Ga6S6TeSe2 [C2/m] | DFT-LDA (remark: doubtful: it includes the strain energy of another functional's geometry) | energy of mixing from Ga2S2Te and Ga2S2Se in the R-3m structure: 11.22 meV/atom
Ga6S6Te2Se [C2/m] | PET-MAD-S 1.6 (machine-learned potential) (remark: doubtful: it includes the strain energy of another functional's geometry) | energy of mixing from Ga2S2Te and Ga2S2Se in the R-3m structure: 13.70 meV/atom